4H-zinc(II) sulfide by GGA-PBEsol => lattice parameter a 3.787 Å, unit cell dimension c 12.40 Å, ρ_calc 4.204 g/cm³, mean nearest-neighbour distance 2.320 Å, shortest S–neighbor distance in the first coordination shell 2.319 Å, d_max from S to its first coordination shell 2.325 Å; vs experiment: a = 3.82, c = 12.48 Å (4H); ZnS (phase not stated): density 4.09 g/cm³ (300 K)
Mo3Co [Immm, No. 71] by r²SCAN => lattice parameter a 3.139 Å, b-axis lattice constant 4.338 Å, unit cell dimension c 8.627 Å, ρ_calc 9.803 g/cm³, mean nearest-neighbour distance 2.647 Å, shortest Co–neighbor distance in the first coordination shell 2.677 Å
potassium bisulfide [P1, No. 1] by GGA-PBEsol => lattice parameter a 5.066 Å, b-axis lattice constant 5.066 Å, unit cell dimension c 5.528 Å, ρ_calc 1.941 g/cm³, mean nearest-neighbour distance 1.883 Å, mean nearest-neighbor distance d_NN(S) 2.138 Å; vs experiment: KHS (B22, R-3m): density 1.71 g/cm³
strontium zincate [R-3m, No. 166], (0001) plane strained biaxially by +1.2% by HSE => lattice parameter a 3.874 Å, unit cell dimension c 17.91 Å, ρ_calc 3.960 g/cm³, mean nearest-neighbour distance 1.954 Å, shortest Zn–neighbor distance in the first coordination shell 1.754 Å, d_max from Zn to its first coordination shell 1.754 Å
HfRb2Cl2I4 [C2/m, No. 12], uniaxial strain ∥ [100]: +1% by HSE => lattice parameter a 13.32 Å, b-axis lattice constant 8.253 Å, unit cell dimension c 6.829 Å, ρ_calc 4.191 g/cm³, mean nearest-neighbour distance 2.870 Å, shortest Cl–neighbor distance in the first coordination shell 2.428 Å
CaSbS2Br [C2/m, No. 12] by r2SCAN+D3(BJ) => lattice parameter a 13.32 Å, b-axis lattice constant 3.975 Å, unit cell dimension c 10.03 Å, ρ_calc 3.829 g/cm³, mean nearest-neighbour distance 2.644 Å, ∠(a, c) of the conventional cell 91.01 deg
zinc blende beryllium monosulfide [F-43m, No. 216] by r²SCAN => lattice parameter a 4.873 Å, ρ_calc 2.358 g/cm³, mean nearest-neighbour distance 2.110 Å, average distance from Be to its 4 nearest neighbors 2.110 Å; vs experiment: a = 4.85 Å (zincblende, 298 K), density 2.36 g/cm³ (cubic, 298 K)
alpha-arsenic(III) telluride [C2/m, No. 12], (001) plane strained biaxially by -2% by HSE06+D3 => lattice parameter a 14.18 Å, b-axis lattice constant 3.912 Å, unit cell dimension c 10.05 Å, ρ_calc 6.369 g/cm³, mean nearest-neighbour distance 2.677 Å, shortest Te–neighbor distance in the first coordination shell 2.629 Å; vs experiment: As2Te3 (C2/m): a = 14.4 Å (300 K, on the paper's own axes); unstrained As2Te3 (monoclinic, C2/m): density 6 g/cm³ (single crystal, 293 K)
Zr2Hf4Mg3 [P-1, No. 2] by r²SCAN => lattice parameter a 5.553 Å, b-axis lattice constant 5.558 Å, unit cell dimension c 7.912 Å, ρ_calc 7.821 g/cm³, mean nearest-neighbour distance 3.086 Å, shortest Mg–neighbor distance in the first coordination shell 3.195 Å
SnGe [Pmna, No. 53], uniaxial strain ∥ [010]: -1% by r²SCAN => lattice parameter a 4.319 Å, b-axis lattice constant 8.631 Å, unit cell dimension c 6.124 Å, ρ_calc 5.566 g/cm³, mean nearest-neighbour distance 2.562 Å, shortest Sn–neighbor distance in the first coordination shell 2.645 Å
Be2AgNaSb2 [C2/m, No. 12] by GGA-PBEsol => lattice parameter a 7.173 Å, b-axis lattice constant 4.144 Å, unit cell dimension c 8.131 Å, ρ_calc 5.392 g/cm³, mean nearest-neighbour distance 2.646 Å, average distance from Ag to its 6 nearest neighbors 2.661 Å
ScLiK2I2Br4 [I4/m, No. 87], (110) plane strained biaxially by +0.75% by r²SCAN => lattice parameter a 7.357 Å, unit cell dimension c 11.99 Å, ρ_calc 3.600 g/cm³, mean nearest-neighbour distance 2.889 Å, shortest Li–neighbor distance in the first coordination shell 2.708 Å, d_max from Li to its first coordination shell 3.061 Å